Calculated properties

PET-OMat-S (machine-learned potential) predicts that cubic TbPt₄Au in F-43m, no. 216 has a polycrystalline P-wave velocity of 3.806 km s⁻¹, a polycrystalline transverse sound velocity of 1.845 km s⁻¹ and a Θ_D (elastic) of 235.3 K. MACE-MPA-0 (machine-learned potential) predicts that Ca2CoPO6 in Fm-3m has a polycrystalline P-wave velocity of 7.440 km s⁻¹, a polycrystalline transverse sound velocity of 3.945 km s⁻¹ and a Θ_D (elastic) of 601.5 K.